First-principles data

Compound & System & Functional & Remark & Result \\
\hline
ZnO (P63mc) with Ta on 2.78% of the Zn sites (1.2×10²¹ cm⁻³) & periodic array of neutral dopants, at the undoped r2SCAN lattice, site symmetry 3m, no spin-orbit coupling & TASK on r2SCAN geometries & not checked against measurements; its carriers are neither clearly free nor bound & theoretical mean energy of the impurity band in the gap (above the valence band edge) 1.50 eV; theoretical bottom of the impurity band in the gap (above the valence band edge) 1.12 eV; theoretical top of the impurity band in the gap (above the valence band edge) 1.60 eV; filling of the impurity band in the gap 100 %; share on Ta of the impurity band in the gap 3 %; share on Ta's neighbors of the impurity band in the gap 2 % \\
P42/mnm SnO$_{2}$ with [S_O] = 1.1×10²¹ cm⁻³ (2.08% of O sites) & periodic array of neutral dopants, at the undoped r2SCAN lattice, site symmetry m, no spin-orbit coupling & r2SCAN & not checked against measurements; another form is close in energy, and other methods may prefer it; the valence band edge is ill-defined & theoretical mean energy of the impurity band in the gap (above the valence band edge) 0.31 eV; theoretical bottom of the impurity band in the gap (above the valence band edge) 0.27 eV; theoretical top of the impurity band in the gap (above the valence band edge) 0.34 eV; filling of the impurity band in the gap 100 %; share on S of the impurity band in the gap 45 %; share on S's neighbors of the impurity band in the gap 3 % \\
In2O3 (Ia-3) with Sb on 6.25% of the In sites (1.9×10²¹ cm⁻³) & periodic array of neutral dopants, site beside 6 O, at the undoped r2SCAN lattice, no spin-orbit coupling & r2SCAN & not checked against measurements & theoretical mean energy of the impurity band in the gap (above the valence band edge) 2.03 eV; theoretical bottom of the impurity band in the gap (above the valence band edge) 1.11 eV; theoretical top of the impurity band in the gap (above the valence band edge) 2.26 eV; filling of the impurity band in the gap 100 %; share on Sb of the impurity band in the gap 28 %; share on Sb's neighbors of the impurity band in the gap 46 % \\
rhombohedral InGaZnO$_{4}$ (R3m) with Sb substituting for 11.1% of the In (1.4×10²¹ dopants per cm³) & gallium and zinc occupying different crystal layers, neutral dopant superlattice, r2SCAN cell parameters of the undoped host, SOC excluded & HSE06 on r2SCAN geometries & not checked against measurements & theoretical mean energy of the impurity band in the gap (above the valence band edge) 2.09 eV; theoretical bottom of the impurity band in the gap (above the valence band edge) 1.72 eV; theoretical top of the impurity band in the gap (above the valence band edge) 2.16 eV; filling of the impurity band in the gap 100 %; share on Sb of the impurity band in the gap 33 %; share on Sb's neighbors of the impurity band in the gap 53 % \\